compound & symmetry & case & theory & remark & result \\
\hline
zinc-blende ZnS & F-43m & interstitial H next to interstitial H, charge 0, D2d symmetry, local vibrational mode: the highest of 4, mainly a stretch of H-H & DFT-r2SCAN & - & vibrational frequency in the harmonic approximation 4262 cm-1; harmonic frequency calculated in the 64-atom host supercell with one k-point 4284 cm-1; ω$_{harm}$ (H → D at both defect H sites) 3015 cm-1 \\
the reaction Ir(EtCp)(chd)* → Ir(cyclo[CH2CHCHCHCHCH])(EtCp)* + H* on Ir(211) precovered with 7.7 CO per nm² & - & 1.82 nm² cell, chd: 1,3-cyclohexadiene & harmonic transition-state theory on r2SCAN+rVV10//rev-vdW-DF2 & the same calculation in rev-vdW-DF2 missed its lab check on clean surfaces' barriers; an adsorbate's ring lies on the surface, and has nearly left its metal; may be too fast, as any rise to the separated fragments isn't counted & log10 of the forward rate constant in s⁻¹ at 200 °C 9.2; log10 of the forward rate constant in s⁻¹ at 300 °C 9.9; log10 of the forward rate constant in s⁻¹ at 400 °C 10.3 \\
AlN & F-43m & (100) surface, 19.7 Å slab, with a stepped cut in a cell of 6.18 × 6.18 Å, for the outermost Al atom & DFT-r2SCAN & may depend on the slab's thickness & partial charge from Bader analysis 2.34 e; minimum Al-N distance 1.78 Å \\
W diffusion along the Σ17 (530)[001] symmetric tilt grain boundary in bcc Mo & - & - & RPBE & the same calculation in r2SCAN missed its lab check & diffusion activation energy along [001], including any defect formation 2.50 eV; diffusion activation energy along [3$\bar{5}$0], including any defect formation 2.81 eV \\
germanium dangling bond with two Si back-bonds and one Ge back-bond near the SiO$_2$/Si$_{0.25}$Ge$_{0.75}$(001) interface, Si$_{0.25}$Ge$_{0.75}$ relaxed & - & 0.9 Å into the Si0.25Ge0.75 from interface 1, total charge 0, reaction: Ge-H + H2O → Ge-OH + H2 & DFT-r2SCAN & one path at one site in one model; an end point may not be fully relaxed; the reactants have a lower arrangement; the products have a lower arrangement; only H's modes are counted, with one too many at the saddle; not checked against measurements & zero-point energy of the transition state minus that of the reactant state, with hydrogen -0.069 eV; ZPE correction to E$_a$,fwd with D in place of H -0.049 eV; ZPE correction to the reverse activation energy (H) 0.015 eV; zero-point vibrational energy correction to the reverse activation barrier, deuterium isotope 0.011 eV; ΔE$_{ZPE}$ (reaction, H) -0.084 eV; difference in zero-point energy between products and reactants, with deuterium -0.060 eV \\
the gas-phase protolysis Al(C2H5)3 + CH3C(O)OH → Al(CH3C(O)O)(C2H5)2 + C2H6 & - & - & PBE0-D3(BJ)//ωB97X-D3(BJ) & the same calculation in ωB97M-V missed its lab check on activation energies & enthalpy of activation at 298 K (singlet pathway, from separated reactants) -98.1 kJ mol⁻¹ \\
Ta on Hf's site in amorphous Hf41Si11N48 & - & mean over sites & RPBE on r2SCAN geometries & not checked against measurements; a learned potential made the glass; the electronic state varies in some hops; sites were chosen for an easy hop of the host's atom & activation barrier for a jump into an adjacent vacant Hf site 1.75 eV; vacancy-mechanism activation energy referenced to Hf self-diffusion, ΔE$_m$ − E$_b$ with E$_b$ positive for attraction 0.24 eV \\
cubic zinc-blende ZnO with Ge substituted on 2.08% of the cation sites and 2.08% of the cation sites left vacant for charge compensation & - & zero external stress, random alloy modelled by one Zn$_{46}$GeO$_{48}$ SQS & r2SCAN+rVV10 & - & volume per cation site 23.38 Å3 \\
polar orthorhombic (Pca21) ZrO2 with Y on 12.5% of the cation sites and compensating vacancies on 3.12% of the O sites & - & (001) film at 0% biaxial strain, one quasi-random Zr28Y4O62 cell & r2SCAN+rVV10 & not checked against measurements; a more distorted form of the stress-free polar phase is lower & ε$_r$^S (static, mean) 25.7; static dielectric constant perpendicular to the film plane at constant strain 31.2; mean optical dielectric constant 4.85; low-frequency dielectric constant along [100], the long axis, at constant strain 20.6; clamped static relative permittivity along b 25.2; static dielectric tensor component ε$_{33}$ at fixed strain, with 3 along the polar axis c 31.2 \\
the gas-phase dissociative electron attachment e⁻ + Ta(NtBu)(OH) → Ta(NtBu)⁻ + OH & - & - & CCSD(T)//ωB97X-D3(BJ) & not checked against measurements; spin-contaminated & thermochemical threshold E$_{th}$(0 K) 4.63 eV \\
ZrB$_2$ (zirconium diboride) & P6/mmm, no. 191 & C bound to the Zr vacancy & DFT-r2SCAN & not checked against measurements & log10 of the vacancy-to-host-atom ratio at which half of the carbon is trapped at 100 °C -16.1; log10 of the vacancy-to-host-atom ratio at which half of the carbon is trapped at 400 °C -9.6; log10 of the vacancy-to-host-atom ratio at which half of the carbon is trapped at 800 °C -6.7 \\
InP (indium phosphide) & F$\bar{4}$3m, no. 216 & ordered alloy with Sb substituting for 1 of 8 P atoms, electrically neutral F$\bar{4}$3m cell of In$_8$P$_7$Sb, tensile test along [111], fully relaxed apart from the imposed strain & DFT-r2SCAN & - & transverse strain perpendicular to the loading direction and to [1$\bar{1}$0] at 15% tensile strain -2.0 %; transverse strain perpendicular to the loading direction and to [1$\bar{1}$0] at 17.5% tensile strain -1.9 %; transverse strain perpendicular to the loading direction and to [1$\bar{1}$0] at 20% tensile strain -1.5 % \\
CuAl2 & I4/mcm & randomly placed Hf atoms on Al sites, 11.9 per 100 lattice sites, or 18% of the Al sites & DFT-PBEsol & - & atomic RMSD from ideal lattice sites 0.25 Å; maximum principal strain relative to the perfect crystal at equal volume, in any cell, ±2 percentage points 2.0 % \\
a-GaZnO (Ga:Zn = 1:2) & - & Zn atom (bonded to 4 O; 3.65 Å from the defect) at an O vacancy with one H 4.0 Å away (charge -1; as H on metal; the missing O was bonded to 1 Ga and 2 Zn; the metals nearest to the vacant site are Zn at 1.4 Å, Zn at 1.7 Å, Ga at 2.1 Å, Ga at 3.1 Å and Zn at 3.2 Å) & DFT-r2SCAN & such values missed their lab check; a learned potential made the glass; metals trap two of the electrons, and in HSE06 such forms are almost never as stable as charge +1 & ⁶⁷Zn quadrupole coupling constant (C_Q) 19.1 MHz; electric field gradient asymmetry parameter 0.61 \\
GeSe glass & - & reaction Ge-Ge + H2 → Ge-H + H-Ge of one molecule with one Ge-Ge bond, cleaving one typical 2.72 Å bond, attacked Ge center with 2 Se and 1 Ge ligands, leaving Ge with 2 Se and 2 Ge, angles to the bond at the leaving atom 114°, 115° and 127° & rev-vdW-DF2 on r2SCAN+rVV10 geometries & the same calculation in r2SCAN+rVV10 missed its lab check on reaction energies; a learned potential made the glass & Δ$_r$E relative to the infinitely separated molecule and glass, negative if exoergic 0.60 eV \\
Mg1 Se2 Zn1 & P$\bar{4}$m2, no. 115 & Pb$_{\mathrm{Mg}}$ defect, ordered phase of the alloy & DFT-HSE06 & - & photoluminescence linewidth at room temperature for recombination of a conduction-band electron with the defect in charge state +1 0.33 eV \\
gaseous AlMe2(OMe) & - & name: methoxodimethylaluminium & G0W0@ωB97X-D3(BJ)//ωB97X-D3(BJ) & not checked against measurements & electron binding energy of occupied level 2, numbered downward from the highest with degenerate levels taken together 10.7 eV; electron binding energy of occupied level 3, numbered downward from the highest with degenerate levels taken together 11.0 eV; electron binding energy of occupied level 4, numbered downward from the highest with degenerate levels taken together 12.3 eV; electron binding energy of occupied level 5, numbered downward from the highest with degenerate levels taken together 13.8 eV; electron binding energy of occupied level 6, numbered downward from the highest with degenerate levels taken together 14.0 eV; electron binding energy of occupied level 7, numbered downward from the highest with degenerate levels taken together 15.1 eV \\
an extra Fe atom in amorphous HfO2 & - & charge +2, mean over cells & r2SCAN+rVV10 on r2SCAN geometries & not checked against measurements; a learned potential made the glass; a lower path may be missing & migration barrier over 10 Å from the lowest-energy site 2.68 eV \\
amorphous In-Ga-Zn oxide (In:Ga:Zn = 3:2:1) & - & Zn atom (bonded to 4 O; 3.09 Å from the defect) at an O vacancy (charge +2; the missing O was bonded to 1 In, 2 Ga and 1 Zn; nearest metals In at 2.3 Å, Ga at 2.3 Å, Ga at 2.4 Å, Zn at 2.9 Å and Ga at 3.0 Å) & DFT-r2SCAN & not checked against measurements; a learned potential made the glass; without the cell's charged background, about 0.2 eV higher per unit of positive charge; with the core hole its sign may differ & Zn 1s BE shift (initial state only) vs. mean Zn BE of the defect-free film 0.23 eV; Zn 1s binding energy shift in the initial-state approximation, relative to the same atom without the defect 0.28 eV \\
the aqueous cleavage of the Ti-N bond of Ti(OH)3-NHTi(OH)3 (a cluster model of the oxidised surface of a nitride of Ti) by H2PO4⁻ & - & 3 further explicit waters, etchant at 1 mol/L, a path on which the metal first binds the new group & ωB97M-V/C-PCM//B3LYP-D4 & this method missed its lab check; includes the metal's uptake of water; the metal may hold too few waters; forms with a further bridge, which can be much lower, were left out & ΔG of the reactant complex vs. separated reactants (25 °C) -46.3 kJ mol⁻¹; relative Gibbs energy of TS1 (Ti-O formation, 25 °C, separated reactants taken as zero) -32.4 kJ mol⁻¹; Gibbs energy change at 25 °C from the separated reactants to the first intermediate (bond uncleaved, metal bearing a new group other than water) -90.6 kJ mol⁻¹; ΔG$_{TS2}$ relative to the free reactants (Ti-O bond forming, T = 25 °C) -50.7 kJ mol⁻¹; relative free energy of the bond-intact second intermediate bearing a new non-aqua ligand on the metal (25 °C, sum of isolated reactants set to zero) -87.6 kJ mol⁻¹; free energy at 25 °C of the third activated complex (cleavage of the Ti-N bond) with the separated reactants taken as zero -59.1 kJ mol⁻¹ \\
neighbouring Bi_B + V_N pair in unsupported monolayer h-BN & - & - & r2SCAN+rVV10 & depends on the cell's size; a lower bound, as the guest's own compounds aren't counted; not checked against measurements & neutral defect formation energy under B-rich conditions, with μ_Bi referenced to solid Bi 6.97 eV; neutral defect formation energy under N-rich conditions, with μ_Bi referenced to solid Bi 6.97 eV \\
amorphous Ga-Zn oxide (Ga:Zn = 5:1) & - & O atom (neighbours Ga at 1.80 Å (which has 4 O), Ga at 1.83 Å (4 O), Zn at 2.03 Å (5 O)), defect-free, quenched sample 7 & HSE06 ΔSCF on r2SCAN geometries & not checked against measurements; a learned potential made the glass & O 1s BE shift vs. mean O BE of the defect-free film -0.44 eV \\
acid hydrolysis of the Si–N bond in the silicon nitride cluster model Si(NH$_2$)$_3$-NH$_2$ by H$_3$O⁺ in aqueous solution & - & microsolvated with 1 extra H2O, 1 mol·L⁻¹ etchant, associative (via adduct) & r2SCAN-D4/SMD//B3LYP-D4 & this method missed its lab check; the change with temperature is unreliable; with so few waters the barrier may be far off; ωB97M-V's Si-N barriers are far below those from measured etch rates & common logarithm of the transition-state theory (TST) rate per bond per second in 1 molar etchant at 80 °C 7.8; common logarithm of the transition-state theory (TST) rate per bond per second in 1 molar etchant at 160 °C 9.1 \\
rutile germanium dioxide & P4$_2$/mnm, no. 136 & Tc$_{\mathrm{Ge}}$ defect, charge +2, spin 1/2, about D2h symmetry, nucleus: O with 3 Ge at 1.88 to 1.93 Å, 3.33 Å from the atom with the most spin, mean of 4 alike & DFT-HSE06 & - & ¹⁷O A$_{iso}$ -0.46 MHz; ¹⁷O anisotropic hfi parameter (A∥ − a)/2 -0.27 MHz; eQV_zz/h at the ¹⁷O nucleus 7.85 MHz; asymmetry parameter η 0.01; net spin within the atom's Voronoi cell 0.000 electrons \\